Simulation summary

ordered PdSe0.5Te0.5 (P-6m2, #187), under biaxial strain of -2% in the (0001) plane
functional: DFT-PBE
remark: without LO-TO splitting
highest Γ-point phonon frequency: 161 cm-1

ordered W0.5Mo0.5S2 (P-6m2, #187), under biaxial strain of +2.25% in the (0001) plane
functional: PET-OMat-S+D3(BJ) (machine-learned potential)
remark: without LO-TO splitting
highest Γ-point phonon frequency: 453 cm-1

delta-TiN
functional: DFT-PBE
electronic density of states near the Fermi level (within about 0.2 eV): 0.396 states/eV per atom
Fermi velocity averaged over the Fermi surface: 7.397 10⁵ m/s

tetragonal GeO2, ε_[100] = -1%, uniaxial
functional: DFT-PBEsol
E(ε) − E(0): 0.551 meV per atom
uniaxial stress (+ tensile, − compressive): -1.856 GPa

Sn2HfTe4Se2, isolated sheet
functional: DFT (r2SCAN)
formation enthalpy: -0.49 eV per atom

VReS2Te2 (P-6m2, #187)
functional: r²SCAN+D3(BJ)
electronic density of states near the Fermi level (within about 0.2 eV): 0.334 states/eV per atom
spin polarization near E_F: -16.45 %
highest spin moment of any atom: 1.050 μB

YLuTa2O8 (P2, #3)
functional: DFT-PBE
formation enthalpy: -3.29 eV per atom

MoReS2Se2 (P-6m2), +0.5% uniaxial strain along [1-100]
functional: PBE+D3(BJ)
volume: 18.1 Å³/atom

Na3Ag3NiO4 (P63mc, #186)
functional: PBE+U
highest spin moment of any atom: 1.970 μB

CaHgH3F (Amm2, #38)
functional: DFT (r2SCAN)
remark: doubtful: it includes the strain energy of another functional's geometry
formation enthalpy: -0.74 eV per atom

AuPd4In3 (P-6m2), on the lattice of AuAg4In3
functional: DFT-PBEsol
remark: doubtful
electronic density of states near the Fermi level (within about 0.2 eV): 0.692 states/eV per atom

rutile NiF2 (P42/mnm, #136)
functional: DFT (LDA)
remark: without LO-TO splitting
highest Γ-point phonon frequency: 515 cm-1

Mo6C5 (C2/m, #12)
functional: DFT (LDA)
electronic density of states near the Fermi level (within about 0.4 eV): 0.570 states/eV per atom

CuAlTi2O6 (R3), -1.2% biaxial strain in the (0001) plane
functional: MACE-MPA-0 (machine-learned potential)
E(ε) − E(0): 3.991 meV per atom
avg. in-plane stress (+ = tension): -5.342 GPa

Ti2IrNiSi2 (P21/m, #11), ε_[001] = -0.75%, uniaxial
functional: DFT (r2SCAN)
E(ε) − E(0): 0.701 meV per atom
uniaxial stress (+ tensile, − compressive): -1.887 GPa

KNaZn2F6 (Fm-3m, #225), at 3 GPa
functional: DFT-PBE
computed E_g: 3.50 eV

NaLiTa2O4 (P-3m1, #164), under biaxial strain of +0.8% in the (0001) plane
functional: DFT-PBE
a-axis lattice constant: 2.965 angstrom
lattice constant c: 11.13 angstrom
ρ_calc: 8.936 g/cm^3
avg. NN distance r_NN: 2.182 angstrom
shortest Ta–neighbor distance in the first coordination shell: 2.164 angstrom
largest Ta–ligand distance in the first coordination shell: 2.168 angstrom

HfSiO4 (F-43m)
functional: TPSS
computed minimum direct band gap: 5.114 eV

SnSi4C2Ge3 (Cm), +1% uniaxial strain along [001]
functional: GFN1-xTB (tight binding)
electronic density of states near the Fermi level (within about 0.2 eV): 0.161 states/eV per atom
E(ε) − E(0): 0.989 meV per atom
uniaxial stress (+ tensile, − compressive): 1.768 GPa

B8N7P (Cm, #8), uniaxially strained by +1.6% along [100], zero transverse strain
functional: PET-MAD-S 1.6 (machine-learned potential)
E(ε) − E(0): 4.060 meV per atom
uniaxial stress (+ tensile, − compressive): 12.20 GPa

Cd3ZnS2Se2 (R3m, #160), under biaxial strain of -1.5% in the (11-20) plane
functional: DFT-PBEsol
a-axis lattice constant: 4.087 angstrom
lattice constant c: 40.26 angstrom
ρ_calc: 5.263 g/cm^3
avg. NN distance r_NN: 2.474 angstrom
shortest Se–neighbor distance in the first coordination shell: 2.584 angstrom
largest Se–ligand distance in the first coordination shell: 2.605 angstrom

MoAg (Cmmm, #65), ε_[100] = -2.4%, uniaxial
functional: DFT (r2SCAN)
electronic density of states near the Fermi level (within about 0.2 eV): 0.631 states/eV per atom
Fermi velocity averaged over the Fermi surface: 6.100 10⁵ m/s

Se (Pbam, #55)
functional: PBE+D3(BJ)
ρ_calc: 5.686 g/cm^3
avg. NN distance r_NN: 2.483 angstrom
a-axis lattice constant: 4.098 angstrom
lattice constant b: 8.350 angstrom
lattice constant c: 2.696 angstrom
shortest Se nearest-neighbor distance: 2.483 angstrom
expt.: Se (phase not stated): density 4.82 g/cm³ (one of two values)

quartz-type GaPO4, under biaxial strain of -1.5% in the (0001) plane
functional: SevenNet-0+D3(BJ) (machine-learned potential)
E(ε) − E(0): 1.327 meV per atom
avg. in-plane stress (+ = tension): -1.126 GPa

YPt2SnP (P4/nmm, #129)
functional: DFT (r2SCAN)
formation enthalpy: -0.93 eV per atom

Si5C3 (P-43m), at 2 GPa
functional: PBE+D3(BJ)
computed E_g: 0.00 eV

Hf2Sn2PI (P4mm, #99)
functional: DFT-PBE
bulk modulus B_0: 89 GPa

PtNiGeSi (Pmn21, #31), under biaxial strain of +0.75% in the (100) plane
functional: DFT-PBEsol
volume: 14.2 Å³/atom

NiAs-type AuSn
functional: LAK
electronic density of states near the Fermi level (within about 0.2 eV): 0.334 states/eV per atom
Fermi velocity averaged over the Fermi surface: 11.62 10⁵ m/s

BP (P63/mmc, #194)
functional: GFN1-xTB (tight binding)
remark: doubtful: it relaxed to a cell whose proportions differ from the given one's by over 8%
electronic density of states near the Fermi level (within about 0.2 eV): 0.455 states/eV per atom
Fermi velocity averaged over the Fermi surface: 8.795 10⁵ m/s
energy relative to zinc blende: 1082 meV per atom

LiAgCl2 (R-3m, #166)
functional: DFT-PBEsol
electron band mass: 0.37 mₑ

CrNbS2Se2 (P2/m, #10), ε_[010] = -1.2%, uniaxial
functional: rev-vdW-DF2
volume: 19.4 Å³/atom